Simulation summary

DFT-r2SCAN run on K2Sc6Se9 (P-31m) finished: energy of formation = -1.9 eV per atom
r²SCAN+rVV10 run on Cs2SnTeS4 (I4/mcm) finished: bulk modulus = 25 GPa
DFT-r2SCAN run on calcium cobalt silicide (CaCoSi) (P4/nmm), elements: metals finished: energy of the cheapest swap of two unlike atoms = 2.69 eV
DFT-HSE06 run on SrCu2O4 (I41/a) finished: energy of formation = -1.2 eV per atom
DFT-r2SCAN run on HfMoO5 (Pnma) finished: volume = 16 Å³ per atom
r²SCAN+rVV10 run on Al2TeS2 (I41md) finished: shear modulus = 24 GPa, Young's modulus = 58 GPa
DFT-r2SCAN run on ScAl intermetallic (Pm-3m) finished: volume = 19 Å³ per atom
DFT-r2SCAN run on lithium lutetium hafnium nitride (Li2LuHfN3) (R3m) finished: volume = 11 Å³ per atom
DFT-PBEsol run on Sm2IrAg (P21/m) finished: volume = 23 Å³ per atom
DFT-r2SCAN run on calcium platinum silicide (CaPtSi) (P2_13) finished: density = 6.86 g/cm³, energy above competing phases = -33 meV/atom, cohesive energy = 5.21 eV/atom, states at Fermi level = 0.18 per eV per atom
DFT-r2SCAN run on Ba4Sr3O2(O2)5(001) surface (C2/m) (remark: the crystal distorts in a learned potential) finished: semilocal ionisation energy = 1.55 eV, semilocal electron affinity = -0.85 eV
DFT-r2SCAN run on scandium aluminum oxide (ScAlO3) (P6_3cm), (11-20) surface finished: surface energy = 1.2 J/m²
r²SCAN+U run on lanthanum molybdenum oxide (LaMoO3) (Pnma) finished: largest atomic moment = 1.67 μB, magnetisation = 0.00 T, lead of parallel spins over the best other order = -89 meV per magnetic atom
DFT-r2SCAN run on Li2Ga2TiGeO8 (P2_12_12_1) finished: volume = 10 Å³ per atom
DFT-r2SCAN run on manganese nickel palladium iodide (Mn5NiPd20I2) (P4mm) finished: density = 9.81 g/cm³, energy above competing phases = 43 meV/atom, cohesive energy = 4.03 eV/atom, states at Fermi level = 0.84 per eV per atom
DFT-r2SCAN run on MgB16N16 (P-6m2) finished: net moment = 0.0 μB per atom
r²SCAN+rVV10 run on Na8Ag3Cd (P422) finished: density = 3.18 g/cm³, energy above competing phases = 43 meV/atom, cohesive energy = 1.65 eV/atom, states at Fermi level = 0.34 per eV per atom
DFT-r2SCAN run on In2Zr6C3S6 (R-3) finished: volume = 20 Å³ per atom
DFT-HSE06 run on nickel manganese oxide (NiMnO3) (R3c) finished: energy of formation = -1.6 eV per atom
DFT-r2SCAN run on Sc6As5Se (P-6m2) finished: volume = 21 Å³ per atom
DFT-r2SCAN run on zinc tin fluoride (ZnSnF6) (R-3) finished: density = 4.66 g/cm³, energy above competing phases = -78 meV/atom, cohesive energy = 3.94 eV/atom
band alignment (HSE06, as a correction to r²SCAN+rVV10) run on Li2SiSe3(100) surface (Cmc2_1), against: water finished: margin for making hydrogen at pH 7 by HSE06 = 1.10 eV, margin for making oxygen at pH 7 by HSE06 = 0.95 eV, limiting margin for splitting neutral water by HSE06 at the most stable face = 0.95 eV
DFT-r2SCAN run on technetium phosphide (TcP) (Pnma) finished: energy of formation = -0.6 eV per atom
DFT-r2SCAN run on CuIn2Sn2 intermetallic (P4bm), (110) surface finished: surface energy = 0.5 J/m²